Computed values

compound & space group & case & theory & remark & result \\
\hline
hydroxylated wz-ZnO(101̄0) surface bearing 3.0 terminal and 3.0 bridging OH plus 3.0 H₂O per nm² & - & reaction O-H* + Sn(NMe2)4 → O-Sn(NMe2)3* + HNMe2 (first ligand exchange), 1.34 nm² surface cell & r2SCAN+rVV10 & - & ZPE correction to the activation barrier, relative to the adsorbed state -0.03 eV; zero-point vibrational energy (ZPVE) correction to the TS energy, relative to the separated reactants -0.03 eV; zero-point energy correction to the adsorption energy before reaction 0.00 eV; difference in zero-point energy between the separated products and the separated reactants (products minus reactants) 0.00 eV \\
gas-phase dissociative ionization e⁻ + Mn(EtCp)(OH) → Mn(OH)⁺ + EtCp + 2 e⁻ & - & - & B2GP-PLYP-D3(BJ)//ωB97X-D3(BJ) & not checked against measurements & thermochemical onset at 0 K 10.69 eV \\
monoclinic HfO₂(1̄11) hydroxylated to 2.3 bridged and 2.3 terminal OH groups/nm² & - & C atom (in C3H8AlO2; bonded to 3 H and C; one of 2 alike) of the adsorbed product of the step O-AlMe(OiPr)* + H2O → O-Al(OH)(OiPr)* + CH4 (earlier: AlMe2(OiPr) monomer binds at O-H and loses Me as CH4), adsorbed at a surface density of 0.76 × 10¹⁴ per cm² & HSE06 ΔSCF on r2SCAN+rVV10 geometries & not checked against measurements; the product may have lower forms & C 1s core-level shift with respect to C bound to 3 H and one C in gas-phase dimethylaluminum isopropoxide (DMAI) -0.50 eV \\
rock-salt TaC & Fm-3m & Re on Ta's site & PBEsol & not checked against measurements & formation energy change ΔE_form for a -1.5% hydrostatic change in cell volume -66 meV; formation energy change ΔE_form for a +1.5% hydrostatic change in cell volume 64 meV; change in defect formation energy at -2% biaxial strain in the (001) plane -171 meV; change in defect formation energy at +2% biaxial strain in the (001) plane 125 meV; change in defect formation energy at -1% strain under uniaxial stress along [100] -33 meV; change in defect formation energy at +1% strain under uniaxial stress along [100] 28 meV \\